Simulation summary

formula; space group; case; method; remark; result
barium trisulfide; Cmcm; -; r2SCAN; -; "shear modulus (Hill average) 9.44 GPa; Young's modulus (Hill average) 24.94 GPa; Poisson's ratio (Hill average) 0.321; longitudinal speed of sound in a polycrystal 3.352 km/s; transverse speed of sound in a polycrystal 1.722 km/s"
B6N5Sb; Pmm2; -; PBEsol; -; volume 7.6 Å³ per atom
bismuth oxyselenide; I4/mmm; shear strain of +3.6% between the [100] and [001] directions; SCAN; -; calculated band gap 0.71 eV
TaMoRuPt; Pmmm; -; PET-OMAD-S (machine-learned potential); -; energy of formation -0.36 eV per atom
Rh2PdAl; I4/mmm; -; PBEsol; -; bulk modulus 224 GPa
MgLaNO; P4/mmm; -; r²SCAN+rVV10; -; energy of formation -2.01 eV per atom
BeHg2Zn2Te5; R3m; -; PBEsol; doubtful; "mean lattice thermal conductivity at 300 K 1.943 W/(m K); lattice thermal conductivity across the c axis at 300 K 2.319 W/(m K); lattice thermal conductivity along the c axis at 300 K 1.192 W/(m K); mean lattice thermal conductivity at 300 K with a single isotope of each element 1.976 W/(m K)"
CsCP; R3m; -; TM; -; hole mass (harmonic mean over directions) 1.784 m_e
ordered SrIrZn1.5Cd0.5; Pm; -; r2SCAN; -; energy of formation -0.27 eV per atom
Fe2Ni3Pt; P4/mmm; -; PBEsol; without LO-TO splitting; top optical phonon 289 cm⁻¹
ZrSn2Se6; P-3m1; at the lattice parameters of ZrPt2Se6; LDA; -; calculated band gap 0.00 eV
ordered GeS0.25Se0.25Te0.5; R3m; -; rev-vdW-DF2; -; energy of formation -0.08 eV per atom
BaSrTe2O6; R-3; -; r²SCAN+D4; -; "lowest optical phonon at the zone centre (negative if imaginary) 74.31 cm⁻¹; mean electronic relative permittivity 3.337; long-wavelength refractive index (mean over directions) 1.827; birefringence (extraordinary less ordinary index) -0.164"
ordered RbGaSi0.5Ge0.5; P-6m2; ε_biax = +2% in the (0001) plane; HSE06; -; "lattice constant a 4.306 Å; lattice constant c 11.59 Å; density 3.667 g/cm³; mean distance to the nearest neighbour 2.928 Å; shortest distance from Ge to its first shell of neighbours 2.486 Å; longest distance from Ge to its first shell of neighbours 2.486 Å"
Sr2CdO3; Immm; -; GW (G0W0 from r²SCAN); -; calculated smallest direct gap 3.599 eV
CaZr2Pt3; P4/mmm; -; OFR2; -; density of states within about 0.2 eV of the Fermi level 0.699 states/eV per atom
Si5C4Ge; I-4m2; -; AM05; -; density of states within about 0.2 eV of the Fermi level 0.124 states/eV per atom
In6Sb2SeS3; Amm2; -; AM05; -; density of states within about 0.4 eV of the Fermi level 0.322 states/eV per atom
ScRh2In; Fm-3m; -; HSE06; -; density of states within about 0.2 eV of the Fermi level 0.134 states/eV per atom
GaSCl; P2_1/m; -; DD-RSH-CAM; -; calculated band gap 5.33 eV
CoPt2Al4; R-3m; -; MACE-MPA-0 (machine-learned potential); -; lowest optical phonon at the zone centre (negative if imaginary) 71.47 cm⁻¹
Sc5AlN6; P-3m1; -; r2SCAN; without LO-TO splitting; top optical phonon 709 cm⁻¹
ordered Ba2.5Sr0.5BPO3; P-6m2; -; r2SCAN; -; "highest zone-centre vibration of the computed cell 1217 cm⁻¹; energy of mixing from Sr3BPO3 and Ba3BPO3 in the P63/mmc structure 1.567 meV/atom"
Li2AgAsS4; I-42m; ε_biax = +4.5% in the (100) plane; r2SCAN; -; "lattice constant c 10.89 Å; density 3.134 g/cm³; mean distance to the nearest neighbour 2.306 Å; shortest distance from As to its first shell of neighbours 2.192 Å; longest distance from As to its first shell of neighbours 2.192 Å; strain normal to the (100) plane -5.460 %"